{"formula": "amorphous InGaZnO4 of low density (5.24 g/cm³)", "case": "In atom (bonded to 5 O; to 6 O without the defect; 3.39 Å from the defect) at an O vacancy (charge +2; the missing O was bonded to 1 Ga and 2 Zn; nearest metals Zn at 2.1 Å, Zn at 3.1 Å, Zn at 3.3 Å, Zn at 3.4 Å and In at 3.4 Å)", "xc": "LAK on r2SCAN geometries", "remark": "such values missed their lab check, which had only other elements; a learned potential made the glass; includes a lasting rearrangement of the glass", "¹¹⁵In nuclear quadrupole coupling constant (C_Q) [MHz]": -250}